Calculated properties

A film with its surfaces parallel to the (100) planes of Ba-Al-Sn compound Ba3Al2Sn2 (about 11 Å thick) was studied in PBEsol, where its DOS near E_F (about ±0.2 eV) equals 1.014 states/eV per atom. Within r²SCAN-L, a (100) slab of cobalt nickel indium antimonide CoNiInSb (P2_1) (14.6 Å film) is found to have a DOS near E_F (about ±0.2 eV) of 0.671 states/eV per atom. the Rh-Pt-Ni compound RhPtNi2 (P4mm) was studied in mBEEF, where its DOS near E_F (about ±0.2 eV) equals 1.075 states/eV per atom, its ⟨v_F⟩ equals 3.516 10⁵ m/s, its spin polarization near the Fermi level equals -31.05 % and its maximum local spin moment equals 0.915 μ_B. Within PBEsol, a (101) slab of Fe-Co-Ga compound FeCo3Ga2 (P4/mmm) (5.4 Å film) is found to have a DOS near E_F (about ±0.2 eV) of 0.795 states/eV per atom, a spin polarization near the Fermi level of -33.63 % and a maximum local spin moment of 2.632 μ_B. Within SG4, a (100) slab of Pd-Pb compound PdPb2 (I4/mcm) (17.2 Å film) is found to have a DOS near E_F (about ±0.2 eV) of 0.537 states/eV per atom. A (001) slab of Co-Pd-Ni compound Co2PdNi6 (C2/m) (14.2 Å film) was studied in PBEsol, where its DOS near E_F (about ±0.2 eV) equals 1.369 states/eV per atom, its spin polarization near the Fermi level equals -76.45 % and its maximum local spin moment equals 1.850 μ_B. Within SOGGA, Zr4CoPt (I422) is found to have a DOS near E_F (about ±0.2 eV) of 1.352 states/eV per atom. the Yb-Pd-Pb compound YbPdPb (P-62m) was studied in r2SCAN (remark: doubtful), where its DOS near E_F (about ±0.2 eV) equals 2.708 states/eV per atom. Within vdW-DF3-opt2, a (110) film of CaLa4Au5 (about 10 Å thick ({110} on the underlying cubic axes)) is found to have a DOS near E_F (about ±0.2 eV) of 0.854 states/eV per atom. A (110) slab of Ru-Rh-Al compound Ru3RhAl4 (P4/mmm) (8.4 Å film) was studied in PBEsol, where its DOS near E_F (about ±0.2 eV) equals 0.802 states/eV per atom. A (10-10) slab of Ti-Pt-Cu compound Ti2Pt3Cu3 (R32) (8.1 Å film) was studied in r2SCAN, where its DOS near E_F (about ±0.2 eV) equals 0.585 states/eV per atom. Within PBEsol, Sc2HfB6 (P6/mmm) is found to have a DOS near E_F (about ±0.2 eV) of 0.246 states/eV per atom, a modulus of rigidity (Hill average) of 227.3 GPa, an E_Hill of 507.7 GPa, a c11 of 558.7 GPa, a c12 of 54.91 GPa and a c13 of 85.06 GPa. Within r2SCAN, a (110) slab of chromium iron antimonide CrFeSb4 (P2/m) (11.1 Å film) is found to have a DOS near E_F (about ±0.2 eV) of 0.339 states/eV per atom, a spin polarization near the Fermi level of -11.51 % and a maximum local spin moment of 3.669 μ_B. Within r²SCAN+SOC, the Pt-Ni compound Pt2Ni (I4/mmm) is found to have a DOS near E_F (about ±0.2 eV) of 0.836 states/eV per atom, a maximum local spin moment of 1.002 μ_B and a largest orbital moment magnitude on any atom of 0.078 μ_B. Within r²SCAN+SOC, a (010) slab of titanium iridium silicide Ti2IrSi2 (C2/m) (3.9 Å film) is found to have a DOS near E_F (about ±0.2 eV) of 0.940 states/eV per atom. Sr6RhGa2 (P-62m) was studied in PBEsol, where its DOS near E_F (about ±0.2 eV) equals 0.663 states/eV per atom, its modulus of rigidity (Hill average) equals 12.51 GPa, its E_Hill equals 32.54 GPa, its c11 equals 38.11 GPa, its c12 equals 18.14 GPa and its c13 equals 22.67 GPa. Within r²SCAN+D3(BJ)-ATM, a (100) slab of rhodium palladium arsenide RhPdAs (P4/nmm) (9.6 Å film) is found to have a DOS near E_F (about ±0.2 eV) of 0.470 states/eV per atom. Within r2SCAN, the Ti-Ni-Al compound TiNi3Al4 (I4/mmm) is found to have a DOS near E_F (about ±0.2 eV) of 0.469 states/eV per atom, a spin polarization near the Fermi level of -7.02 % and a maximum local spin moment of 0.745 μ_B. A (110) slab of Y-Mn-Au compound YMnAu4 (P4/mmm) (10.0 Å film) was studied in HSE06, where its DOS near E_F (about ±0.2 eV) equals 0.414 states/eV per atom, its spin polarization near the Fermi level equals -14.59 % and its maximum local spin moment equals 4.603 μ_B. Within PBEsol, a (11-20) slab of platinum nickel silicide PtNi2Si3 (R3m) (5.6 Å film) is found to have a DOS near E_F (about ±0.2 eV) of 0.431 states/eV per atom. Within r²SCAN+SOC, a (001) slab of Ba-Au-Ga compound BaAuGa2 (Cmcm) (3.6 Å film) is found to have a DOS near E_F (about ±0.2 eV) of 1.055 states/eV per atom. Within HSE06, the Co-Ga compound Co3Ga4 (R-3m) is found to have a DOS near E_F (about ±0.2 eV) of 0.480 states/eV per atom. Within HSE06, a (110) slab of Au-Cu-Sn compound Au2CuSn3 (Cmcm) (8.3 Å film) is found to have a DOS near E_F (about ±0.2 eV) of 0.377 states/eV per atom. Within TM, the (100) surface of Hf3Sb (I-4) (11.1 Å film) is found to have a DOS near E_F (about ±0.2 eV) of 0.735 states/eV per atom.